DFT results

Crystal, Space group, System, Functional, Remark, Length of the most stretched Ru–Ru bond at 0% biaxial strain [Å], Length of the most stretched Ru–Ru bond at 0.8% biaxial strain [Å], Length of the most stretched Ru–Ru bond at 2% biaxial strain [Å]
cubic ruthenium metal, #225, "under equibiaxial tensile strain in the (111) plane, relaxed along the normal", DFT-r2SCAN, "run without spin, though a magnetic state lies lower at the highest stress", 2.676, 2.698, 2.730